First-principles data

Ca5Mo2N7 (P-1, #2)
functional: DFT (r2SCAN)
formation enthalpy: -1.18 eV per atom